First-principles data

With r2SCAN+rVV10, we obtain for Na15SrO(CN2)7(OH) (space group Cm) a bulk modulus of 48 GPa.
With r2SCAN, we obtain for GaSiO3 (space group P-31m) a net magnetic moment of 0.00 μB/atom.
With r2SCAN, we obtain for Hg7MoP13 (space group P-3) (remark: the magnetic order is undecided) a largest atomic moment of 1.98 μB, a magnetisation of 0.07 T and a lead of parallel spins over the best other order of 0.0 meV per magnetic atom.
With r2SCAN, we obtain for a (331)-oriented Fe8Ga surface (space group C2/m) a surface energy of 2.46 J/m2.